When the reaction F(g) → F(surface) on F-covered Ge(100) at 7.8 F atoms/nm², starting from the clean p(2×2) buckled-dimer surface (1.28 nm² supercell) is calculated with RPBE//r²SCAN+rVV10 (remark: r2SCAN+rVV10 missed its lab check on metals; a rebuilt layer, which a real surface needn't reach), the mean differential reaction energy over the range from zero to this coverage is -4.18 eV. When an isolated neutral Ar–Ru atom pair (lowest-lying state found, central collision (b = 0), energy in the centre-of-mass frame) is calculated with scalar-relativistic LDA (remark: not checked against measurements), the turning-point distance for a collision energy of 1 eV is 1.951 Å, the turning-point distance for a collision energy of 3 eV is 1.778 Å, the turning-point distance for a collision energy of 10 eV is 1.542 Å, the turning-point distance for a collision energy of 30 eV is 1.293 Å, the turning-point distance for a collision energy of 100 eV is 1.022 Å and the turning-point distance for a collision energy of 300 eV is 0.798 Å. When decomposition of adsorbed CCHCHCHC to adsorbed CHCHC and adsorbed CHC on the Rh(211) surface is calculated with rev-vdW-DF2, the d_TS(C–C) of the breaking bond is 2.01 Å, the imaginary frequency of the transition state (magnitude, rigid slab) is 493 cm^-1, the Q_ads^TS (Bader, net) is -0.83 e and the zero-point energy correction to the forward activation energy is -0.09 eV. We ran ωB97X-D3(BJ) on gaseous SiF3(OSiMe3)⁺ (doublet, cation of: trifluoro(trimethylsiloxy)silane) and found that its zero-point vibrational energy is 3.372 eV. We ran r²SCAN with half a core hole on an O atom (neighbours Ga at 1.92 Å (which has 4 O), In at 2.19 Å (5 O), In at 2.23 Å (5 O), Zn at 2.23 Å (4 O); 3.85 Å from the defect) at an O vacancy (charge 0; the missing O was bonded to 2 Ga and 1 Zn; nearest metals Ga at 2.1 Å, Ga at 2.4 Å, Zn at 2.6 Å, In at 3.6 Å and In at 3.6 Å) in low-density a-InGaZnO4 (ρ = 4.75 g/cm³) (spectrum broadened by 1 eV, photon energies calibrated using the experimental ZnO peak) (remark: not checked against measurements; a learned potential made the glass) and found that its maximum cross-section σ_max of the 1st of 3 O K-edge absorption peaks is 1.01 Mb, its O K-edge absorption cross section at the 2nd of 3 peaks is 1.01 Mb and its peak absorption cross section σ_peak at the oxygen K edge (3rd peak out of 3) is 0.50 Mb. We ran HSE06-D3(BJ)//r²SCAN+rVV10 on the reaction Al* + 3 F* + 2 CH3CN(g) → Al vacancy + AlF3(CH3CN)2(g) at a top Al atom (originally bonded to 5 F) on α-AlF3(01-12) at its fivefold site (1.92 nm² cell) (remark: not checked against measurements) and found that its overall reaction energy per removed atom is 3.39 eV. When a rutile cell of 16 TiO2 formula units in which hafnium replaces 1 of the titanium atoms (stress-free, space group Fmmm, the ideal rutile cell's axes a ≤ b) is calculated with PBEsol on r²SCAN+rVV10 geometries (remark: not checked against measurements), the site-averaged aa component of the O Born effective charge tensor is -3.11 e, the average Born dynamical charge of O along b is -3.11 e and the ⟨Z*_cc⟩ of O is -3.77 e. We ran ωB97M-V//ωB97X-D3(BJ) on the gas-phase dissociation AsHF⁺ → AsH⁺ + F (remark: not checked against measurements) and found that its dissociation energy at 0 K is 4.49 eV. When cyclo[CH2CHCHCHCHCH]* → C6H6* + H* on Ru(10-11) is calculated with optB88-vdW//rev-vdW-DF2 (remark: not checked against measurements), the reaction energy at infinite separation of the adsorbed species is -0.66 eV. We ran transition-state theory with Eckart tunneling on PW6B95-D3(BJ)//ωB97X-D3(BJ) on the gas-phase reaction Al(CH3)3 + Si(OH)(OSiH3)3 → Al(OSi(OSiH3)3)(CH3)2 + CH4 (second reactant: a molecular model of a lone silanol; surface modeled: silica) (remark: not checked against measurements; overstated, as the saddle lies below the reactants) and found that its decadic logarithm of the reaction rate constant in cm³ per molecule per second at 100 °C in the high-pressure limit is -12.2, its decadic logarithm of the reaction rate constant in cm³ per molecule per second at 200 °C in the high-pressure limit is -13.0, its decadic logarithm of the reaction rate constant in cm³ per molecule per second at 300 °C in the high-pressure limit is -13.5 and its decadic logarithm of the reaction rate constant in cm³ per molecule per second at 400 °C in the high-pressure limit is -13.9. We ran DD-r²SCAN on a vacancy of Si next to interstitial H in diamond cubic Si (Fd-3m) (net spin 0 μB at charge +1 and 1 μB at charge 0) (remark: such values missed their lab check) and found that its E(q = +1, R_eq of q = 0) − E(q = +1, R_eq of q = +1) is 0.14 eV, its Huang–Rhys factor for lattice relaxation after the charge-state change 0 → +1, evaluated in charge state +1 is 11, its accepting-mode phonon energy ħΩ for charge state +1, along the +1/0 configuration coordinate is 13 meV, its E(q = 0, R_eq of q = +1) − E(q = 0, R_eq of q = 0) is 0.11 eV, its Huang–Rhys factor for lattice relaxation after the charge-state change +1 → 0, evaluated in charge state 0 is 8.4 and its accepting-mode phonon energy ħΩ for charge state 0, along the +1/0 configuration coordinate is 13 meV. We ran r²SCAN+rVV10 on rutile-phase TiO2 containing 2 V in place of Ti and 2 N in place of O per 8 formula units (stress-free P1 structure, lowest-energy arrangement identified) (remark: not checked against measurements) and found that its effective number of neighbours coordinating titanium is 5.6, its maximum deviation of titanium from its ideal crystallographic position is 0.18 Å, its maximum deviation of oxygen from its ideal crystallographic position is 0.10 Å and its maximum deviation of nitrogen from its ideal crystallographic position is 0.11 Å.